amorphous In-Ga-Zn-O (In:Ga:Zn = 1:3:2), O atom (neighbours Ga at 1.83 Å (which has 4 O), Ga at 1.83 Å (4 O), Zn at 1.92 Å (4 O)), defect-free quenched configuration #8, spectral broadening 1 eV, measured ZnO peak used as the energy calibration standard by r²SCAN with a full core hole (remark: not checked against measurements; a learned potential made the glass) -> absolute height of the 1st of 2 peaks in the oxygen K-edge absorption spectrum 1.42 Mb, peak absorption cross section at the oxygen K edge (2nd peak out of 2) 0.38 Mb
amorphous In-Ga-Zn oxide (In:Ga:Zn = 1:4:1), O atom (neighbours Ga at 1.82 Å (which has 4 O), Zn at 2.00 Å (4 O), In at 2.12 Å (6 O)), defect-free, quenched sample 6, 1 eV broadening, energy scale calibrated to ZnO's measured peak by r²SCAN with half a core hole (remark: not checked against measurements; a learned potential made the glass) -> absolute height of the 1st of 5 peaks in the oxygen K-edge absorption spectrum 0.91 Mb, peak absorption cross section at the oxygen K edge (2nd peak out of 5) 1.07 Mb, O K-edge XAS peak height (absolute cross section, 3rd of 5 peaks) 0.89 Mb, O K-edge XAS peak cross-section (peak 4 of 5) 0.47 Mb, O K-edge XAS peak cross-section (peak 5 of 5) 0.51 Mb
a-Ga-Zn-O (cation ratio Ga:Zn = 1:5), O atom (neighbours Ga at 1.88 Å (which has 4 O), Zn at 1.97 Å (4 O), Zn at 2.01 Å (3 O), Zn at 2.03 Å (4 O); 3.19 Å from the defect) at an O vacancy (charge +2; the missing O was bonded to 2 Ga and 1 Zn; nearest metals Zn at 2.3 Å, Ga at 2.9 Å, Ga at 2.9 Å, Zn at 3.0 Å and Zn at 3.2 Å), 1 eV broadening, energies calibrated against the measured ZnO peak by LAK with a full core hole on r²SCAN geometries (remark: not checked against measurements; a learned potential made the glass; includes a lasting rearrangement of the glass) -> absolute height of the 1st of 3 peaks in the oxygen K-edge absorption spectrum 0.99 Mb, peak absorption cross section at the oxygen K edge (2nd peak out of 3) 0.74 Mb, O K-edge XAS peak height (absolute cross section, 3rd of 3 peaks) 0.73 Mb
a-In-Ga-O (cation ratio In:Ga = 2:1), O atom (neighbours Ga at 1.85 Å (which has 5 O), Ga at 2.05 Å (5 O), In at 2.18 Å (6 O), In at 2.29 Å (7 O)), defect-free quenched configuration #4, spectral broadening 1 eV, measured ZnO peak used as the energy calibration standard by r²SCAN with half a core hole (remark: not checked against measurements; a learned potential made the glass) -> absolute height of the 1st of 3 peaks in the oxygen K-edge absorption spectrum 0.84 Mb, peak absorption cross section at the oxygen K edge (2nd peak out of 3) 1.18 Mb, O K-edge XAS peak height (absolute cross section, 3rd of 3 peaks) 1.15 Mb